{"formula": "the reaction H2O* → OH* + H* on Ru(0001) precovered with 6.9 Cl per nm²", "case": "1.02 nm² cell", "xc": "optB88-vdW//rev-vdW-DF2", "remark": "not checked against measurements", "ΔE of reaction with adsorbates at infinite separation [eV]": 0.67}
{"formula": "the reaction Ni(tmeda)(CH3)Cl* → Ni(tmeda)Cl* + CH3* on Al-terminated NiAl(100)", "case": "tmeda: tetramethylethylenediamine", "xc": "rev-vdW-DF2", "remark": "this method puts whole depositions too far uphill; a bond is so stretched that an adsorbate may be little more than its pieces", "ΔE of reaction with adsorbates at infinite separation [eV]": -1.35}
{"formula": "reaction Rh(hfac)(CO)2* + H* → Rh(CO)2* + Hhfac* on Rh(211)", "case": "Hhfac: hexafluoroacetylacetone (enol), hfac: hexafluoroacetylacetonate", "xc": "r²SCAN+rVV10//rev-vdW-DF2", "remark": "this method puts whole depositions too far uphill; the slab's lower magnetic state isn't used", "ΔE of reaction with adsorbates at infinite separation [eV]": -0.34}
{"formula": "NH3(ads) → NH2(ads) + H(ads) on Mo(110) at a CO precoverage of 12.5 nm⁻²", "case": "1.12 nm² cell", "xc": "r²SCAN+rVV10//rev-vdW-DF2", "remark": "not checked against measurements", "ΔE of reaction with adsorbates at infinite separation [eV]": -0.35}
{"formula": "reaction Ir(MeCp)(cod)* → Ir(cyclo[CCH2CH2CHCHCH2CH2CH])(MeCp)* + H* on Ir(100)", "case": "cod: 1,5-cyclooctadiene", "xc": "r²SCAN+rVV10//rev-vdW-DF2", "remark": "this method puts whole depositions too far uphill; an adsorbate's ring lies on the surface, and has nearly left its metal", "ΔE of reaction with adsorbates at infinite separation [eV]": -3.86}
{"formula": "SiHF3(a) → SiHF2(a) + F(a) on CoSi2(110)-Co/Si", "xc": "optB88-vdW//rev-vdW-DF2", "remark": "not checked against measurements", "ΔE of reaction with adsorbates at infinite separation [eV]": -0.32}
{"formula": "the reaction cyclo[CH2CH2CH2CH2CH2CH]* → cyclo[CH2CH2CH2CH2CHCH]* + H* on Mo/Si-terminated tetragonal MoSi2(110)", "xc": "r²SCAN+rVV10//rev-vdW-DF2", "remark": "not checked against measurements", "ΔE of reaction with adsorbates at infinite separation [eV]": -0.24}
{"formula": "clean Cu(111)", "case": "reaction C5H5* → C5H4* + H* (ligand's decomposition on a metal; following CpH → C5H5* + H), 0.88 nm² cell", "xc": "rev-vdW-DF2//r²SCAN+rVV10", "remark": "not checked against measurements", "E_rxn [eV]": 1.15}
{"formula": "reaction Al(acac)(CH3)* → Al(acac)* + CH3* on Al/Cu-terminated η2-CuAl(001) (axes b < c < a)", "case": "acac: acetylacetonate", "xc": "rev-vdW-DF2", "remark": "this method puts whole depositions too far uphill", "ΔE of reaction with adsorbates at infinite separation [eV]": 0.61}
{"formula": "BPSG with an atomic ratio B:P:Si = 3:2:14 (modeled as Si28B6P4O75)", "case": "reaction Si-O + HCl → Si-Cl + H-O of one molecule with one Si-O bond, at one 1.62 Å bond picked for a low transition state, with the attacked Si bonded to 4 O, and the leaving O to 2 Si at an angle of 137° to the bond", "xc": "PBE0-D3(BJ) on r²SCAN+rVV10 geometries", "remark": "the same calculation in r2SCAN+rVV10 missed its lab check on reaction energies; the glass is a bond-switching model", "reaction energy relative to the gas-phase molecule and the pristine glass (negative = exothermic) [eV]": 0.55}
{"formula": "amorphous Si2N2O with 1.7 NH2, 3.4 OH and 3.4 NH per nm²", "case": "reaction NH2* + MeOH → OMe* + NH3 (surface group's replacement), 1.18 nm² cell", "xc": "r²SCAN+rVV10", "remark": "not checked against measurements; one patch of a glass that a learned potential made", "energy of reaction ΔE_r at the most favourable site studied (reactants and products both separated) [eV]": -0.62}
{"formula": "Si(100)-(2×1), with one H on each dimer atom", "case": "etch step H2O2(g) → H2O (near the surface, with no covalent bond to it) + O (on the site's neighbour Si and a further Si), with the surface's Si-Si parted (the first reaction of H2O2 near the Si-Si back bond of (*Si)2(*SiH)SiH; biaxially strained by -2%), 1.14 nm² cell", "xc": "rev-vdW-DF2//r²SCAN+rVV10", "remark": "not checked against measurements; a structure isn't fully relaxed", "energy of the product state with respect to the non-interacting reactants [eV]": -2.46}
{"formula": "Al(C2H5)2I(ads) → Al(C2H5)2(ads) + I(ads) on Al/Cu-terminated θ-CuAl2(101)", "xc": "RPBE//rev-vdW-DF2", "remark": "this method puts whole depositions too far uphill; a bond is so stretched that an adsorbate may be little more than its pieces", "ΔE of reaction with adsorbates at infinite separation [eV]": -0.01}
{"formula": "Ge(100)-(2×1), with one H on each dimer atom", "case": "etch step (*Ge)2(*GeH)GeH + H(g) → (*Ge)(*GeH)GeH2 + *Ge• (H• breaking the Ge-Ge back bond), 1.28 nm² cell", "xc": "HSE06-D3(BJ)//r²SCAN+rVV10", "remark": "not checked against measurements", "reaction energy ΔE_r from the isolated reactants to the product [eV]": -0.94}
{"formula": "reaction Al(CH3CH(CH2)CH3)(EtCp)* → Al(EtCp)* + CH3CH(CH2)CH3* on Al-terminated Ni2Al3(10-11)", "xc": "optB88-vdW//rev-vdW-DF2", "remark": "this method puts whole depositions too far uphill; an adsorbate's ring lies on the surface, and has nearly left its metal", "ΔE of reaction with adsorbates at infinite separation [eV]": -0.33}
{"formula": "OH-terminated amorphous SiO2 (4.1 OH/nm²)", "case": "reaction O-H* + O-SiMe2Cl* → (O)2SiMe2* + HCl (later ligand exchange; following O-H* + SiMe2Cl2 → O-SiMe2Cl* + HCl; the grafted Si is bonded to one O of the surface), 1.45 nm² cell", "xc": "r²SCAN+rVV10", "remark": "not checked against measurements; one patch of a glass that a learned potential made", "energy change of reaction, final state = separated products [eV]": 0.57, "reaction energy ΔE before by-product desorption, products adsorbed [eV]": 0.26, "desorption energy of the gaseous product [eV]": 0.31}
{"formula": "the reaction Ta(CH3O)5* + H* → Ta(CH3O)4* + CH3OH* on N-terminated ε-TaN(10-11)", "xc": "rev-vdW-DF2", "remark": "this method puts whole depositions too far uphill", "ΔE of reaction with adsorbates at infinite separation [eV]": 0.46}
{"formula": "Al(CH3)3* → Al(CH3)2* + CH3* on the (110) face of RhAl, Al/Rh-terminated, with 3.0 CH2CHCH2 nm⁻² preadsorbed", "case": "1.01 nm² cell", "xc": "optB88-vdW//rev-vdW-DF2", "remark": "this method puts whole depositions too far uphill", "ΔE of reaction with adsorbates at infinite separation [eV]": -0.50}
{"formula": "Si3H8* + Cl* -> SiH3SiH2SiH2* + HCl* on Ni/Si-terminated NiSi(111), Cl precoverage 6.9 per nm²", "case": "1.16 nm² cell", "xc": "r²SCAN+rVV10//rev-vdW-DF2", "remark": "not checked against measurements; an adsorbed state may be short-lived; the layer rearranges into a higher form than its reference, and a lower one may exist", "ΔE of reaction with adsorbates at infinite separation [eV]": 0.35}
{"formula": "the reaction Hf(CH3O)* + H* → Hf* + CH3OH* on Hf/N-terminated HfN(100)", "xc": "RPBE//rev-vdW-DF2", "remark": "this method puts whole depositions too far uphill", "ΔE of reaction with adsorbates at infinite separation [eV]": 2.20}
{"formula": "the reaction WCl6* + AlH3* → WCl5* + AlH3Cl* on W(110)", "xc": "RPBE//rev-vdW-DF2", "remark": "this method puts whole depositions too far uphill", "ΔE of reaction with adsorbates at infinite separation [eV]": -3.47}
{"formula": "dissociation of Si(CH3)3(OC(CH3)(CHC(CH3)(O)))* into acac* and Si(CH3)3* on the Co(0001) surface", "case": "acac: acetylacetonate", "xc": "rev-vdW-DF2", "remark": "not checked against measurements", "ΔE of reaction with adsorbates at infinite separation [eV]": 0.06}
{"formula": "hydroxylated (0001) surface of α-Al2O3 with a bridging OH density of 15.3 nm⁻²", "case": "reaction O-H* + Mn(iPr-amd)2 → O-Mn(iPr-amd)* + HiPr-amd (first ligand exchange; iPr-amd = N,N'-diisopropylacetamidinato), 1.37 nm² cell", "xc": "RPBE//r²SCAN+rVV10", "remark": "not checked against measurements", "reaction energy ΔE, separated reactants → separated products [eV]": 0.67, "energy of reaction from isolated reactants to isolated products, at the best site identified [eV]": 0.49, "E_rxn with the gaseous product still adsorbed, relative to the separated reactants [eV]": 2.38, "desorption energy of the gaseous product [eV]": -1.70}
{"formula": "the reaction ZrI* → Zr* + I* on Si-terminated ZrSi2(021) (axes c < a < b)", "xc": "RPBE//rev-vdW-DF2", "remark": "this method puts whole depositions too far uphill", "ΔE of reaction with adsorbates at infinite separation [eV]": 0.68}